DFT results

1. glassy InGaZnO$_{4}$, O atom (bonded to 1 Ga and 2 Zn; 3.64 Å from the defect) at an O vacancy (charge +2; the missing O was bonded to 2 In and 2 Zn; nearest metals Zn at 2.2 Å, In at 2.3 Å, In at 2.4 Å, Zn at 2.5 Å and Zn at 3.4 Å): LAK on r2SCAN geometries (remark: such values missed their lab check; a learned potential made the glass) C_Q(¹⁷O) 4.67 MHz